Computed values

Formula; Symmetry; Case; Method; Remark; Result
Zn4Si3GeN8; P1, #1; -; PBEsol; -; "theoretical density 5.228 g cm⁻³; average nearest-neighbor distance ⟨dNN⟩ 1.823 Å; a 5.068 Å; lattice parameter b 5.290 Å; unit-cell parameter c 6.285 Å; mean interatomic distance between germanium and its 4 nearest neighbouring atoms 1.853 Å"
Sc3CoC4; Immm; -; PBEsol; -; E_f -0.55 eV per atom
AlVSe4; I-4, #82; at a (001) biaxial strain of +1.2%; PBEsol; -; "a 5.519 Å; unit-cell parameter c 10.05 Å"
BSb; -; (110) film, about 8 Å thick, with N for the outermost Sb; PBE; -; E_vac − E_VBM 5.40 eV
Sc2Pt3Si2; Pbam, #55; -; r²SCAN; -; E_f -1.29 eV per atom
PdAu3; I4/mmm, #139; neutral missing Au atom (site 1 of 2), 32-atom host supercell, Au-rich regime; SevenNet-l3i5 (machine-learned potential); -; defect formation enthalpy ΔHf 0.80 eV
wurtzite HgS; P63mc; neutral Ar interstitial, 36-atom cell, S-rich; PET-OMAD-S (machine-learned potential); -; defect formation enthalpy ΔHf 2.25 eV
TaWS2Se2; P3m1; neutral W vacancy, 24-atom cell; vdW-DF-C09; -; DOS near EF (about ±0.4 eV) 0.641 states/eV per atom
(100)-oriented Sc4YN5 surface; C2/m, #12; 18.8 Å slab; HSE06; -; EA 3.12 eV
GeSi3C3Sn; P3m1, #156; neutral Si-on-Sn antisite, 32-site supercell, all Δμ = 0 relative to the elemental phases; SevenNet-l3i5 (machine-learned potential); -; defect formation enthalpy ΔHf -2.50 eV
(100)-oriented In4AlP2As3 surface; I-4m2, #119; 4.2 Å slab; vdW-DF-cx; doubtful: it includes the strain energy of another functional's geometry; surface energy γ 0.63 J m-2
ordered Sn0.25Ge0.375Si0.375; Cm, #8; As incorporated on the Sn sublattice (next to 2 Ge, 1 Si and 1 Sn), 25% As doping; PBE; -; theoretical HOMO-LUMO gap 0.000 eV
Be2Zn3S4Se; R3m; neutral Se-on-S antisite (site 2 of 4), 40-atom cell, from the pure elements; SevenNet-l3i5 (machine-learned potential); -; defect formation enthalpy ΔHf 0.52 eV
W3MoTe4Se4; Pm, #6; -; optB86b-vdW; -; theoretical band gap 0.00 eV
HfTi3Si2Ge2; Fmmm, #69; -; PBE; -; mean interatomic distance between hafnium and its 12 nearest neighbouring atoms 2.864 Å
(100)-oriented MgCuSe2 surface; Pmn2_1, #31; 6.0 Å slab; PBEsol; -; "average nearest-neighbor distance ⟨dNN⟩ 2.380 Å; separation of the film's two opposite outermost atomic planes 4.653 Å; shortest interatomic distance d_min 2.277 Å"